An O atom (bonded to 4 In; 3.80 Å from the defect) at an O vacancy with one H 2.0 Å away (charge -1; as H on metal; the missing O was bonded to 1 In, 1 Ga and 1 Zn; the metals nearest to the vacant site are Zn at 1.6 Å, Ga at 1.7 Å, In at 2.3 Å, Zn at 3.4 Å and In at 3.4 Å) in amorphous oxide with a metal composition of In:Ga:Zn = 5:1:6 was studied in LAK on r²SCAN geometries (remark: such values missed their lab check; a learned potential made the glass; it may ionize in a larger cell; metals trap two of the electrons, and in HSE06 such forms are almost never as stable as charge +1), where its ¹⁷O QCC (C_Q) equals 1.84 MHz. Within r2SCAN, an O atom (bonded to 2 In and 2 Zn; 2.67 Å from the defect) at an O vacancy holding one H (charge -1; as H on metal; the missing O was bonded to 2 In and 2 Zn; nearest metals Zn at 1.8 Å, Zn at 2.0 Å, In at 2.3 Å, In at 2.7 Å and Zn at 3.4 Å) in a-InZnO (In:Zn = 1:5) (remark: such values missed their lab check; a learned potential made the glass; it may ionize in a larger cell; metals trap two of the electrons, and in HSE06 such forms are almost never as stable as charge +1; the sign means little, as η is near 1) is found to have a ¹⁷O QCC (C_Q) of -2.09 MHz and an asymmetry parameter η of the electric field gradient tensor of 0.92.